Crystal	System	Method	Remark	Initial-state chemical shift of the O 1s binding energy from its mean in the defect-free film [eV]	Defect-induced initial-state shift in the O 1s binding energy of the same atom [eV]
amorphous InGaZnO$_4$ with a low mass density of 5.24 g cm⁻³	O atom (bonded to 2 In and 2 Zn; to 2 In and 1 Zn without the defect; 2.48 Å from the defect) at an O vacancy holding one H (charge -1; as H on metal; the missing O was bonded to 1 In, 1 Ga and 1 Zn; nearest metals In at 1.5 Å, Ga at 1.7 Å, Zn at 1.9 Å, Zn at 3.4 Å and Zn at 3.4 Å)	r2SCAN	not checked against measurements; a learned potential made the glass; metals trap two of the electrons, and in HSE06 such forms are almost never as stable as charge +1; without the cell's charged background, about 0.2 eV higher per unit of positive charge; with the core hole its sign may differ	-0.57	0.28
a-Ga$_2$O$_3$	O atom (bonded to 3 Ga; 2.70 Å from the defect) at an O vacancy (charge 0; the missing O was bonded to 3 Ga; nearest metals Ga at 1.4 Å, Ga at 1.6 Å, Ga at 2.1 Å, Ga at 3.0 Å and Ga at 3.4 Å)	r2SCAN	not checked against measurements; a learned potential made the glass; with the core hole its sign may differ	0.18	-0.16
non-crystalline In–Ga–Zn oxide with [In]:[Ga]:[Zn] = 1:1:4	O atom (bonded to 1 In, 1 Ga and 2 Zn; 3.32 Å from the defect) at an O vacancy holding two H (charge +2; as one H on metal and a hydroxyl; the missing O was bonded to 1 In and 3 Zn; nearest metals Zn at 1.9 Å, Zn at 2.0 Å, Zn at 2.4 Å, In at 2.6 Å and Ga at 3.1 Å)	r2SCAN	not checked against measurements; a learned potential made the glass; without the cell's charged background, about 0.2 eV higher per unit of positive charge; with the core hole its sign may differ	0.93	0.23
amorphous In-Zn oxide (In:Zn = 1:1)	O atom (bonded to 3 In and 1 Zn; 2.93 Å from the defect) at an O vacancy (charge 0; the missing O was bonded to 2 In and 2 Zn; nearest metals Zn at 1.6 Å, In at 2.0 Å, Zn at 2.1 Å, In at 2.3 Å and Zn at 3.4 Å)	r2SCAN	not checked against measurements; a learned potential made the glass; it may ionize in a larger cell; with the core hole its sign may differ	0.37	0.16
non-crystalline In–Ga–Zn oxide with [In]:[Ga]:[Zn] = 2:1:2	O atom (bonded to 2 In and 2 Zn; 3.01 Å from the defect) at interstitial H (charge -1; as H on metal; nearest metals Zn at 1.6 Å, In at 2.0 Å, Zn at 2.8 Å, Zn at 3.5 Å and Zn at 3.6 Å)	r2SCAN	not checked against measurements; a learned potential made the glass; usually not the lowest form at this charge; without the cell's charged background, about 0.2 eV higher per unit of positive charge; with the core hole its sign may differ	-0.42	-0.15
non-crystalline In–Ga–Zn oxide with [In]:[Ga]:[Zn] = 1:2:1	O atom (bonded to 2 Ga and 1 Zn; 2.52 Å from the defect) at interstitial H (charge -1; as a hydroxyl; nearest metals Ga at 2.3 Å, Zn at 2.3 Å, In at 2.6 Å, Ga at 2.8 Å and Ga at 3.0 Å)	r2SCAN	not checked against measurements; a learned potential made the glass; it may ionize in a larger cell; metals trap two of the electrons, and in HSE06 such forms are almost never as stable as charge +1; without the cell's charged background, about 0.2 eV higher per unit of positive charge; with the core hole its sign may differ	-0.06	0.08
indium zinc oxide (amorphous, 5 In per 1 Zn)	O atom (bonded to 3 In; 2.26 Å from the defect) at interstitial H (charge -1; as a hydroxyl; nearest metals In at 2.4 Å, In at 2.7 Å, In at 2.7 Å, In at 2.7 Å and In at 2.8 Å)	r2SCAN	not checked against measurements; a learned potential made the glass; it may ionize in a larger cell; metals trap two of the electrons, and in HSE06 such forms are almost never as stable as charge +1; without the cell's charged background, about 0.2 eV higher per unit of positive charge; with the core hole its sign may differ	-0.08	-0.17
amorphous In-Ga-Zn oxide (In:Ga:Zn = 1:3:2)	O atom (of a hydroxyl; neighbours Zn at 1.99 Å (which has 5 O), Zn at 2.01 Å (4 O); H at 0.969 Å; 0.97 Å from the defect) at interstitial H (charge -1; as a hydroxyl; nearest metals Zn at 2.4 Å, Zn at 2.5 Å, Zn at 2.8 Å, In at 2.9 Å and Ga at 2.9 Å)	r2SCAN	not checked against measurements; a learned potential made the glass; metals trap two of the electrons, and in HSE06 such forms are almost never as stable as charge +1; without the cell's charged background, about 0.2 eV higher per unit of positive charge; with the core hole its sign may differ	0.32	-0.38
non-crystalline In–Ga–Zn oxide with [In]:[Ga]:[Zn] = 2:1:1	O atom (bonded to 2 In and 1 Zn; to 3 In and 1 Zn without the defect; 2.22 Å from the defect) at an O vacancy (charge +2; the missing O was bonded to 4 In; nearest metals In at 2.1 Å, In at 2.5 Å, In at 2.6 Å, In at 2.7 Å and Zn at 3.6 Å)	r2SCAN	not checked against measurements; a learned potential made the glass; without the cell's charged background, about 0.2 eV higher per unit of positive charge; with the core hole its sign may differ	0.07	0.24
non-crystalline In–Ga–Zn oxide with [In]:[Ga]:[Zn] = 3:1:1	O atom (bonded to 2 In and 1 Ga; 1.94 Å from the defect) at interstitial H (charge -1; as a hydroxyl; nearest metals In at 2.7 Å, In at 2.7 Å, In at 2.9 Å, In at 3.0 Å and Ga at 3.0 Å)	r2SCAN	not checked against measurements; a learned potential made the glass; metals trap two of the electrons, and in HSE06 such forms are almost never as stable as charge +1; without the cell's charged background, about 0.2 eV higher per unit of positive charge; with the core hole its sign may differ	-0.14	0.32
amorphous In-Ga-Zn oxide (In:Ga:Zn = 3:2:1)	O atom (bonded to 3 In and 1 Zn; 3.59 Å from the defect) at interstitial H (charge +1; as a hydroxyl; nearest metals Zn at 2.4 Å, Ga at 2.5 Å, In at 2.6 Å, In at 2.9 Å and Ga at 3.0 Å)	r2SCAN	not checked against measurements; a learned potential made the glass; without the cell's charged background, about 0.2 eV higher per unit of positive charge; with the core hole its sign may differ	0.17	0.22
non-crystalline In–Ga–Zn oxide with [In]:[Ga]:[Zn] = 5:1:3	O atom (bonded to 3 In and 1 Zn; 3.43 Å from the defect) at an O vacancy holding one H (charge +1; as H on metal; the missing O was bonded to 1 Ga and 2 Zn; nearest metals Ga at 1.9 Å, Zn at 2.0 Å, Zn at 2.3 Å, In at 3.0 Å and Ga at 3.4 Å)	r2SCAN	not checked against measurements; a learned potential made the glass; without the cell's charged background, about 0.2 eV higher per unit of positive charge; with the core hole its sign may differ	0.10	0.31
indium gallium oxide (amorphous, 1 In per 1 Ga)	O atom (neighbours Ga at 1.87 Å (which has 5 O), Ga at 1.89 Å (5 O), In at 2.07 Å (5 O); 3.64 Å from the defect) at an O vacancy (charge +2; the missing O was bonded to 3 In; nearest metals In at 1.9 Å, In at 2.3 Å, In at 2.4 Å, In at 3.1 Å and Ga at 3.2 Å)	r2SCAN	not checked against measurements; a learned potential made the glass; without the cell's charged background, about 0.2 eV higher per unit of positive charge; with the core hole its sign may differ	-0.52	-0.73
gallium zinc oxide (amorphous, 5 Ga per 1 Zn)	O atom (bonded to 2 Ga and 1 Zn; 3.86 Å from the defect) at an O vacancy (charge +2; the missing O was bonded to 2 Ga and 2 Zn; nearest metals Ga at 2.2 Å, Ga at 2.4 Å, Zn at 2.5 Å, Zn at 2.7 Å and Ga at 3.0 Å)	r2SCAN	not checked against measurements; a learned potential made the glass; includes a lasting rearrangement of the glass; without the cell's charged background, about 0.2 eV higher per unit of positive charge; with the core hole its sign may differ	0.37	0.13
amorphous In-Ga oxide (In:Ga = 2:1)	O atom (bonded to 2 In and 1 Ga; 3.19 Å from the defect) at an O vacancy holding one H (charge -1; as H on metal; the missing O was bonded to 2 In and 1 Ga; nearest metals In at 1.4 Å, In at 1.9 Å, Ga at 2.2 Å, In at 3.4 Å and In at 3.4 Å)	r2SCAN	not checked against measurements; a learned potential made the glass; metals trap two of the electrons, and in HSE06 such forms are almost never as stable as charge +1; without the cell's charged background, about 0.2 eV higher per unit of positive charge; with the core hole its sign may differ	0.29	-0.03
indium zinc oxide (amorphous, 1 In per 2 Zn)	O atom (bonded to 1 In and 3 Zn; 3.47 Å from the defect) at an O vacancy holding one H (charge -1; as H on metal; the missing O was bonded to 4 In; nearest metals In at 1.9 Å, In at 2.2 Å, In at 2.3 Å, In at 2.7 Å and Zn at 2.9 Å)	r2SCAN	not checked against measurements; a learned potential made the glass; it may ionize in a larger cell; metals trap two of the electrons, and in HSE06 such forms are almost never as stable as charge +1; without the cell's charged background, about 0.2 eV higher per unit of positive charge; with the core hole its sign may differ	0.25	0.08
indium gallium oxide (amorphous, 3 In per 1 Ga)	O atom (bonded to 3 In and 1 Ga; 3.47 Å from the defect) at an O vacancy holding two H (charge +2; as one H on metal and a hydroxyl; the missing O was bonded to 1 In and 2 Ga; nearest metals In at 1.8 Å, Ga at 1.8 Å, Ga at 2.7 Å, Ga at 2.9 Å and Ga at 3.5 Å)	r2SCAN	not checked against measurements; a learned potential made the glass; without the cell's charged background, about 0.2 eV higher per unit of positive charge; with the core hole its sign may differ	0.45	0.14
a-In$_2$O$_3$	O atom (bonded to 4 In; 2.96 Å from the defect) at interstitial H (charge -1; as H on metal; nearest metals In at 1.7 Å, In at 2.0 Å, In at 3.0 Å, In at 3.1 Å and In at 3.1 Å)	r2SCAN	not checked against measurements; a learned potential made the glass; usually not the lowest form at this charge; includes a lasting rearrangement of the glass; without the cell's charged background, about 0.2 eV higher per unit of positive charge; with the core hole its sign may differ	0.06	-0.16
indium gallium oxide (amorphous, 1 In per 2 Ga)	O atom (bonded to 1 In and 2 Ga; 3.78 Å from the defect) at interstitial H (charge -1; as a hydroxyl; nearest metals In at 2.6 Å, In at 2.8 Å, Ga at 2.9 Å, Ga at 3.0 Å and Ga at 3.4 Å)	r2SCAN	not checked against measurements; a learned potential made the glass; metals trap two of the electrons, and in HSE06 such forms are almost never as stable as charge +1; without the cell's charged background, about 0.2 eV higher per unit of positive charge; with the core hole its sign may differ	0.21	-0.30
non-crystalline In–Ga–Zn oxide with [In]:[Ga]:[Zn] = 1:1:2	O atom (bonded to 3 In and 1 Zn; 3.09 Å from the defect) at an O vacancy holding two H (charge +2; as one H on metal and a hydroxyl; the missing O was bonded to 3 In and 1 Zn; nearest metals Zn at 1.9 Å, In at 2.0 Å, In at 2.3 Å, In at 2.9 Å and Zn at 3.7 Å)	r2SCAN	not checked against measurements; a learned potential made the glass; without the cell's charged background, about 0.2 eV higher per unit of positive charge; with the core hole its sign may differ	0.48	0.15
non-crystalline In–Ga–Zn oxide with [In]:[Ga]:[Zn] = 1:4:1	O atom (bonded to 1 In and 2 Ga; 2.68 Å from the defect) at an O vacancy (charge +2; the missing O was bonded to 1 In and 2 Ga; nearest metals Ga at 2.1 Å, Ga at 2.3 Å, Ga at 2.5 Å, In at 2.9 Å and Ga at 2.9 Å)	r2SCAN	not checked against measurements; a learned potential made the glass; without the cell's charged background, about 0.2 eV higher per unit of positive charge; with the core hole its sign may differ	0.62	0.14
non-crystalline In–Ga–Zn oxide with [In]:[Ga]:[Zn] = 1:3:6	O atom (bonded to 1 Ga and 2 Zn; 3.55 Å from the defect) at an O vacancy (charge +2; the missing O was bonded to 1 Ga and 2 Zn; nearest metals Ga at 1.8 Å, Zn at 2.6 Å, Zn at 3.0 Å, Zn at 3.3 Å and Zn at 3.5 Å)	r2SCAN	not checked against measurements; a learned potential made the glass; includes a lasting rearrangement of the glass; without the cell's charged background, about 0.2 eV higher per unit of positive charge; with the core hole its sign may differ	-0.34	0.09
gallium zinc oxide (amorphous, 2 Ga per 1 Zn)	O atom (neighbours Ga at 1.90 Å (which has 4 O), Ga at 1.94 Å (3 O), Zn at 1.97 Å (4 O), Zn at 2.12 Å (4 O); 2.9 Å from the defect) at interstitial H (charge -1; as H on metal; nearest metals Ga at 1.6 Å, Ga at 1.9 Å, Ga at 2.6 Å, Zn at 2.7 Å and Zn at 3.2 Å)	r2SCAN	not checked against measurements; a learned potential made the glass; usually not the lowest form at this charge; without the cell's charged background, about 0.2 eV higher per unit of positive charge; with the core hole its sign may differ	0.40	0.54
amorphous In-Ga-Zn oxide (In:Ga:Zn = 5:1:6)	O atom (bonded to 4 In; 3.37 Å from the defect) at an O vacancy holding one H (charge -1; as H on metal; the missing O was bonded to 1 In, 1 Ga and 1 Zn; nearest metals In at 1.7 Å, In at 2.0 Å, In at 2.3 Å, Zn at 2.3 Å and Zn at 3.7 Å)	r2SCAN	not checked against measurements; a learned potential made the glass; the structure isn't a minimum in HSE06; metals trap two of the electrons, and in HSE06 such forms are almost never as stable as charge +1; without the cell's charged background, about 0.2 eV higher per unit of positive charge; with the core hole its sign may differ	0.28	0.02